Computed values

crystal & space group & method & result \\
\hline
K2Bi2SnS6 & C2/m & r2SCAN+rVV10 & average Bader volume of K 21.9 Å³; average Bader volume of Bi 22.1 Å³; average Bader volume of Sn 14.7 Å³; average Bader volume of S 32.3 Å³ \\
bismuth titanium oxide (Bi2Ti2O7) & Fd-3m, #227 & r²SCAN & average Bader volume of Bi 16.6 Å³; average Bader volume of Ti 7.0 Å³; average Bader volume of O 12.9 Å³ \\
lanthanum rhodium phosphide (LaRh6P4) & P-6m2, #187 & r²SCAN & average Bader volume of La 18.1 Å³; average Bader volume of Rh 14.7 Å³; average Bader volume of P 13.4 Å³ \\
CaMoO3(SeO3) & P-1, #2 & r²SCAN & average Bader volume of Ca 11.9 Å³; average Bader volume of Mo 9.0 Å³; average Bader volume of Se 14.1 Å³; average Bader volume of O 14.0 Å³ \\